Q: What does r2SCAN meta-GGA give for ZnIn2Se4 [I-4]?
A: The lowest Γ-point phonon frequency excluding acoustic modes (imaginary reported as negative) is 67.44 cm⁻¹, the directionally averaged lattice thermal conductivity κ_L at room temperature is 5.040 W m⁻¹ K⁻¹, the in-plane (⊥ c) lattice thermal conductivity at room temperature is 4.698 W m⁻¹ K⁻¹, the phonon thermal conductivity along the c-axis at room temperature is 5.723 W m⁻¹ K⁻¹ and the directionally averaged lattice thermal conductivity at room temperature without isotope scattering is 5.121 W m⁻¹ K⁻¹.

Q: What does rVV10 give for trigonal ZrVS3Se [#156]?
A: The lowest Γ-point phonon frequency excluding acoustic modes (imaginary reported as negative) is 30.68 cm⁻¹.

Q: What does DFT (PBEsol) give for tetragonal MgZn2O3 [#119] (pressurized to 6 GPa)?
A: The lowest Γ-point phonon frequency excluding acoustic modes (imaginary reported as negative) is 112.9 cm⁻¹, the directionally averaged lattice thermal conductivity κ_L at room temperature is 30.75 W m⁻¹ K⁻¹, the in-plane (⊥ c) lattice thermal conductivity at room temperature is 34.16 W m⁻¹ K⁻¹ and the directionally averaged lattice thermal conductivity at room temperature without isotope scattering is 33.37 W m⁻¹ K⁻¹.

Q: What does BLYP give for spinel Mg2GeO4 (-3% [001] uniaxial strain)?
A: The lowest Γ-point phonon frequency excluding acoustic modes (imaginary reported as negative) is 182.6 cm⁻¹.

Task: estimate the HSE06+D3 result for monoclinic LiYCl4 [#12] (+1% [010] uniaxial strain).
Answer: lowest Γ-point phonon frequency excluding acoustic modes (imaginary reported as negative) 69.71 cm⁻¹

Task: estimate the r2SCAN+rVV10 result for orthorhombic ordered Sn0.5Ge0.5Se0.5Te0.5 [#31].
Answer: lowest Γ-point phonon frequency excluding acoustic modes (imaginary reported as negative) 23.00 cm⁻¹

Task: estimate the DFT (PBEsol) result for tetragonal BaScSiF [#129] (-0.75% (100) biaxial strain).
Answer: lowest Γ-point phonon frequency excluding acoustic modes (imaginary reported as negative) 65.99 cm⁻¹

Q: What does PET-OMAD-S (machine-learned potential) give for Mg3BN3 [P4/mmm] (+2% uniaxial strain along [001], other dimensions held)?
A: The lowest Γ-point phonon frequency excluding acoustic modes (imaginary reported as negative) is 164.9 cm⁻¹.

Q: What does r2SCAN meta-GGA give for rhombohedral Ga4B3P7 [#160]?
A: The lowest Γ-point phonon frequency excluding acoustic modes (imaginary reported as negative) is 59.28 cm⁻¹, the directionally averaged lattice thermal conductivity κ_L at room temperature is 32.99 W m⁻¹ K⁻¹, the in-plane (⊥ c) lattice thermal conductivity at room temperature is 35.18 W m⁻¹ K⁻¹, the phonon thermal conductivity along the c-axis at room temperature is 28.61 W m⁻¹ K⁻¹ and the directionally averaged lattice thermal conductivity at room temperature without isotope scattering is 35.08 W m⁻¹ K⁻¹.

Task: estimate the MACE-MPA-0 (machine-learned potential) result for LaAgOSe [P4/nmm] (-1% uniaxial strain along [001]).
Answer: lowest Γ-point phonon frequency excluding acoustic modes (imaginary reported as negative) 41.23 cm⁻¹

Task: estimate the HSE06 hybrid DFT result for Gd3RbK2S6 [C2/m].
Answer: lowest Γ-point phonon frequency excluding acoustic modes (imaginary reported as negative) 77.88 cm⁻¹

Task: estimate the MACE-MPA-0 (machine-learned potential) result for Ba2SrSnO [P4/mmm].
Answer: lowest Γ-point phonon frequency excluding acoustic modes (imaginary reported as negative) 47.77 cm⁻¹

Task: estimate the DFT (PBEsol) result for hexagonal Sn2CSi [#187].
Answer: lowest Γ-point phonon frequency excluding acoustic modes (imaginary reported as negative) 38.99 cm⁻¹

Task: estimate the HSE06 hybrid DFT result for tetragonal HfVPd2Si4 [#123].
Answer: lowest Γ-point phonon frequency excluding acoustic modes (imaginary reported as negative) 52.94 cm⁻¹

Task: estimate the DFT (PBEsol) result for monoclinic Ag3NbS2TeSe [#8] (+2% (001) biaxial strain).
Answer: lowest Γ-point phonon frequency excluding acoustic modes (imaginary reported as negative) 45.81 cm⁻¹, mean electronic dielectric constant ε_∞ 6.079 and mean long-wavelength refractive index 2.466

Task: estimate the PET-OMat-S (machine-learned potential) result for rhombohedral CuAlGe2O6 [#146] (pressurized to 8 GPa).
Answer: lowest Γ-point phonon frequency excluding acoustic modes (imaginary reported as negative) 122.1 cm⁻¹

Task: estimate the SevenNet-0 (machine-learned potential) result for Ca2ZnCd3Ga2Al2 [C2] (+0.75% shear strain between [001] and [010]).
Answer: lowest Γ-point phonon frequency excluding acoustic modes (imaginary reported as negative) 33.76 cm⁻¹

Task: estimate the DFT (PBEsol) result for monoclinic Li2Ba2ZrS5 [#12] (-0.5% (001) biaxial strain).
Answer: lowest Γ-point phonon frequency excluding acoustic modes (imaginary reported as negative) 52.28 cm⁻¹

Q: What does DFT (PBEsol) give for Ag4InSn3Sb4 [Pm]?
A: The lowest Γ-point phonon frequency excluding acoustic modes (imaginary reported as negative) is 11.31 cm⁻¹.

Q: What does r2SCAN meta-GGA give for tetragonal Cu2ZnCl4 [#111]?
A: The lowest Γ-point phonon frequency excluding acoustic modes (imaginary reported as negative) is 45.46 cm⁻¹, the mean electronic dielectric constant ε_∞ is 3.669 and the mean long-wavelength refractive index is 1.915.

Q: What does DFT (PBEsol) give for rhombohedral ordered Mg0.75Zn0.25S [#166]?
A: The lowest Γ-point phonon frequency excluding acoustic modes (imaginary reported as negative) is 89.56 cm⁻¹, the directionally averaged lattice thermal conductivity κ_L at room temperature is 2.505 W m⁻¹ K⁻¹, the in-plane (⊥ c) lattice thermal conductivity at room temperature is 2.662 W m⁻¹ K⁻¹, the phonon thermal conductivity along the c-axis at room temperature is 2.192 W m⁻¹ K⁻¹ and the directionally averaged lattice thermal conductivity at room temperature without isotope scattering is 2.525 W m⁻¹ K⁻¹.

Task: estimate the r2SCAN meta-GGA result for monoclinic CaPd3ZnAl [#10].
Answer: lowest Γ-point phonon frequency excluding acoustic modes (imaginary reported as negative) 74.04 cm⁻¹

Q: What does HSE06 hybrid DFT give for NiRu3Cu8 [P-3m1]?
A: The lowest Γ-point phonon frequency excluding acoustic modes (imaginary reported as negative) is 91.16 cm⁻¹.

Task: estimate the r2SCAN meta-GGA result for wurtzite-stannite Cu2CdSiSe4 (+1% [100] uniaxial strain).
Answer: lowest Γ-point phonon frequency excluding acoustic modes (imaginary reported as negative) 40.61 cm⁻¹